{"compound": "triclinic BiGeF₅", "space_group": "P1", "method": "r²SCAN", "elastic constant C11 [GPa]": 14.4, "elastic constant C12 [GPa]": 10.2, "elastic constant C13 [GPa]": 8.4, "elastic constant C22 [GPa]": 34.0, "elastic constant C23 [GPa]": 11.4, "elastic constant C33 [GPa]": 38.6}
{"compound": "orthorhombic In₄CuIrSr₂", "space_group": "Amm2", "method": "r²SCAN", "elastic constant C44 [GPa]": 27.2, "elastic constant C55 [GPa]": 26.0, "elastic constant C66 [GPa]": 52.9}
{"compound": "orthorhombic Al₆Cr", "space_group": "Cmcm", "method": "r²SCAN", "elastic constant C11 [GPa]": 207, "elastic constant C12 [GPa]": 43.4, "elastic constant C13 [GPa]": 46.2, "elastic constant C22 [GPa]": 164, "elastic constant C23 [GPa]": 69.5, "elastic constant C33 [GPa]": 142}
{"compound": "monoclinic Rh₂SbTe₃", "space_group": "Pm", "method": "r²SCAN", "elastic constant C44 [GPa]": 37.2, "elastic constant C55 [GPa]": 63.7, "elastic constant C66 [GPa]": 48.6, "elastic constant C15 [GPa]": 5.5, "elastic constant C25 [GPa]": 0.1, "elastic constant C35 [GPa]": 0.8}